DFT results

Ba₂F₁₀Mg₃ in C2/m, F-site vacancy, Wyckoff 4i, at 0.26 0 0.72 in direct coordinates; r²SCAN with HSE06 band edges; (+1/0) donor level above the valence band: 7.29 eV; (+1/0) donor level below the conduction band: 2.19 eV; (0/−1) acceptor level above the valence band: 8.37 eV; (0/−1) acceptor level below the conduction band: 1.11 eV
V2WO8 in Cm, Nb on W's site; r²SCAN with HSE06 band edges; number of unpaired electrons per defect of charge +2: 1; number of unpaired electrons per defect of charge +1: 0.00; number of unpaired electrons per defect of charge -1: 0.00
ZnC2O4 in P21/c, (010) surface, ending in 2 O over C, from the bulk band edges; DFT (r2SCAN); IP: 8.04 eV
α-Al₂O₃, Mg dopant on an Al site; DFT (r2SCAN); (0/−1) acceptor level above the valence band: 0.21 eV [expt.: Al2O3 (sapphire, R-3c): defect level above the valence band 0.7 eV (single crystal, for Mg, 220 to 300 K, acceptor, thermal energy to free trapped hole, compensated crystals after UV excitation, thermal recombination kinetics)]
BiGaIn₂S₆ in P2₁/m, Ga-on-In antisite, atomic position 2e: 0.24, 0.25, 0.78; r²SCAN+rVV10 with HSE06 band edges; (+1/0) donor level above the valence band: 0.10 eV; (+1/0) donor level below the conduction band: 2.62 eV; (0/−1) acceptor level above the valence band: 2.63 eV; (0/−1) acceptor level below the conduction band: 0.08 eV
scrutinyite-type O₂Sn, O interstitial; hybrid DFT (HSE06); (+2/+1) double donor level above the valence band: 1.25 eV; (+2/+1) double donor level below the conduction band: 1.88 eV; (+1/0) donor level above the valence band: 1.30 eV; (+1/0) donor level below the conduction band: 1.84 eV
monoclinic HfO₂, Y dopant on a Hf site paired with a Sc dopant on a Hf site; DFT (r2SCAN); metastable (0/−1) acceptor level above the valence band: 0.42 eV; metastable (−1/−2) double acceptor level above the valence band: 0.25 eV
4H-SiC in P63mc, B on Si's site next to interstitial F; DFT (r2SCAN) (remark: B_Si–F_i can rearrange into a lower defect; at or just beyond a band edge in HSE06); (+1/0) donor level above the valence band: -0.21 eV